First-principles data

Calculations on the (113) surface of ZrNb7In20 (Pmm2) (slab: large) with r2SCAN meta-GGA yield an E_ads(H) from r2SCAN of -0.30 eV, an E_ads(N) from r2SCAN of -1.02 eV and an E_ads(H) − E_ads(N) (r2SCAN) of 0.71 eV.

With r2SCAN meta-GGA, we obtain for PtGe3O8 (C2/m, #12) a B_0 of 251 GPa.

With DFT (PBEsol), we obtain for KScO2 (R-3m, #166) a density of 3.59 g/cm^3. In the lab, it shows a density of 3.46 g/cm³ (α-NaFeO2 type, powder).

With the study of adsorption in HSE06 (starting from r2SCAN's structures), we obtain for SrCu2O4(001) surface (I4_1/amd, #141) (slab: large) a HSE06 adsorption energy of OH of 2.24 eV.

Calculations on BaMg2Bi2 (P-3m1, #164) with r2SCAN meta-GGA yield a B_0 of 35 GPa.

With r2SCAN+U, we obtain for Ag8Mn7ThF48 (P-1, #2) a shear modulus G of 12 GPa and a Young's modulus E of 32 GPa.

Calculations on the (10-10) surface of KWO3 (P63/mmc) with r2SCAN+rVV10 yield a work function Φ of 2.80 eV.

With r2SCAN meta-GGA, we obtain for LaLu2O3N (Pnma, #62) a calculated bandgap of 1.76 eV.

With r2SCAN meta-GGA, we obtain for ReAlSi(001) surface (P4/nmm, #129) a work function Φ of 3.16 eV.

With GW (G0W0@r2SCAN), we obtain for Na2MgO2 (Ibam) a calculated bandgap of 5.39 eV.

With r2SCAN meta-GGA, we obtain for Ir32ZnAl31 (R3m, #160) a B_0 of 246 GPa.

Calculations on ordered Ba0.5Sr0.5Ca2Ru4Si4 (Amm2, #38) with r2SCAN meta-GGA yield an average surface energy of the equilibrium crystal shape of 0.64 J/m2, a Wulff area fraction of the main facet family of 73 %, a flatness of the Wulff polyhedron of 5.49, an elongation of the Wulff shape of 1, a Wulff crystal sphericity of 0.59 and a formation energy E_f of 5 nm NPs of -0.554 eV atom⁻¹.

Calculations on tungsten pentoxide (C2/c, #15) with r2SCAN+U yield a formation energy of -2.07 eV atom⁻¹. Measurements on W2O5 (phase not stated) find a formation enthalpy of -337.9 kcal/mol, or -2.093 eV/atom (298 K).

Calculations on KBa3Sn2TaO10 (P4/mmm, #123) with r2SCAN meta-GGA yield a volume per atom of 14.8 Å³/atom.

Calculations on SnV6O12 (R-3, #148) with r2SCAN meta-GGA (remark: the magnetic order is undecided) yield a maximum local moment m_max of 1.33 μ_B, a μ_0M of 0.61 T, an unsigned degree of spin polarisation at E_F of 100 % and a FM stabilisation energy against the most favourable competing order of 1 meV per magnetic atom.

Calculations on silver metaborate (Cc, #9) (start: r²SCAN) with GW (G0W0@r2SCAN) yield a calculated bandgap of 3.40 eV.

With r2SCAN meta-GGA, we obtain for Mg6PdTe35O78 (P1, #1) a volume per atom of 14.3 Å³/atom.

Calculations on ordered Mg0.5Zn0.5HfAl4(001) surface (Pmmm, #47) (slab: large) with r2SCAN meta-GGA yield an E_ads(H) from r2SCAN of -0.08 eV, an E_ads(N) from r2SCAN of -1.69 eV and an E_ads(H) − E_ads(N) (r2SCAN) of 1.61 eV.

Calculations on Co5Rh6Si(111) surface (P4/mmm, #123) with r2SCAN meta-GGA yield a work function Φ of 4.50 eV.

Calculations on Ni3IrPt6B (Cmcm, #63) with r2SCAN meta-GGA yield a magnetic moment per atom of 0.43 Bohr magnetons per atom.

Calculations on RuGe2 (C2/m) with HSE06 hybrid DFT yield a calculated smallest direct band-gap energy E_g,dir of 0.43 eV.

With r2SCAN meta-GGA, we obtain for VRu2Ir2 (C2/c, #15) a mean E_vac for a set of vacancies of 2.57 eV.

With r2SCAN+rVV10, we obtain for LiNO3 (R-3) an exfoliation energy (E_exf) of 16.2 meV/Å².

Calculations on a neutral vacancy on the O sublattice in ZnGeTeO6 (P312, #149) with r2SCAN meta-GGA yield a vacancy-induced Δμ_tot of 0.00 μ_B.

With r2SCAN meta-GGA, we obtain for magnesiocoulsonite (MgV2O4) a formation energy of -2.76 eV atom⁻¹.

With r2SCAN meta-GGA, we obtain for K7La5H2O10 (C2/m) a shear modulus G of 33 GPa and a Young's modulus E of 82 GPa.

With r2SCAN meta-GGA, we obtain for CsTlTe (P2_1/m, #11) a density of 5.74 g/cm^3, an E_compound − E_competing phases of 19 meV/atom and a cohesive energy of 2.52 eV atom⁻¹.

With r2SCAN+U+rVV10, we obtain for LiCrF6 (R-3) (remark: the magnetic order is undecided) a magnetic moment per atom of 0.12 Bohr magnetons per atom.

Calculations on BaAl2O(BO3)2 (R32, #155) with r2SCAN meta-GGA yield a density of 3.02 g/cm^3, an E_compound − E_competing phases of 18 meV/atom and a cohesive energy of 6.52 eV atom⁻¹.

Calculations on ordered Sn0.5Ge0.5OF2(010) surface (P2_1/c, #14) with r2SCAN+rVV10 yield an electron affinity (semilocal DFT) of 7.35 eV and a semilocal IP of 10.19 eV.

Calculations on MoOs3Al2 (P-3m1, #164) with r2SCAN meta-GGA yield a density of 14.18 g/cm^3, an E_compound − E_competing phases of 18 meV/atom, a cohesive energy of 6.54 eV atom⁻¹ and a density of states at the Fermi level of 0.17 per eV per atom.

With HSE06 hybrid DFT, we obtain for SrCa2O3 (I4/mmm, #139) a calculated smallest direct band-gap energy E_g,dir of 5.09 eV and a bandgap calculated with spin–orbit coupling (SOC) of 5.01 eV.